Simulation summary

Formula	Symmetry	Theory	Result
O6 Pt1 Ra2 Y1	Fm-3m, No. 225	DFT (r2SCAN)	Pt magnetic moment 0.32 μ_B; O magnetic moment 0.09 μ_B
Sr3Ga2S6	C2/c	DFT (r2SCAN)	bulk modulus B_0 40 GPa
Bi5 In5 Mg2	C2/m, No. 12	r²SCAN+rVV10	number of 5s electrons per indium atom in filled states 1.4; mean energy of the filled indium 5s states measured from the Fermi level -4.87 eV; number of 5p electrons per indium atom in filled states 1.7; number of 6s electrons per bismuth atom in filled states 1.7; mean energy of the filled bismuth 6s states measured from the Fermi level -10.93 eV; number of 6p electrons per bismuth atom in filled states 3.5
Al2 Cr1 Zn1	I-4m2, No. 119	DFT (r2SCAN)	largest spin magnetic moment in an atom-centered sphere 2.98 μ_B
Al7 Ca1 Cu2 Y2	R-3m, No. 166	DFT (r2SCAN)	unscreened Drude plasma frequency ħω_p 4.11 eV; minimum unscreened ħω_p over polarizations 3.46 eV; energy of the lowest plasmon mode 14.39 eV; negative of the ratio of the real to the imaginary part of the permittivity at 633 nm 0.03; solar absorptance of an opaque sample 40 %; visible transmittance T_vis at a film thickness of 10 nm 17 %
Fe1 Ge1 Pt2	Fmmm, No. 69	DFT (r2SCAN)	plasma frequency 2.70 eV; Fermi velocity v_F (rms) 3.68 ×10⁵ m/s; ρ·λ 26.7 ×10⁻¹⁶ Ω m²; smallest principal plasma frequency 2.46 eV; largest principal value of ω_p 2.97 eV; resistivity scaling figure of merit ρλ for the best axis 21.4 ×10⁻¹⁶ Ω m²
Co2 Hf1 Nb4 Se12	C2/m, No. 12	r²SCAN+rVV10	EFG tensor eigenvalue V_zz for Co -3.35 ×10²¹ V/m²; asymmetry parameter η of the Co EFG tensor 0.56; unsigned quadrupole coupling constant (QCC) of Co 34.0 MHz; max. NQR freq. (Co) 7.05 MHz; EFG tensor eigenvalue V_zz for Hf 34.4 ×10²¹ V/m²; asymmetry parameter η of the Hf EFG tensor 0.30
Ag1 Ga8 Zn2	P-1, No. 2	DFT (r2SCAN)	(ρλ)_max (worst transport axis) 13.5 ×10⁻¹⁶ Ω m²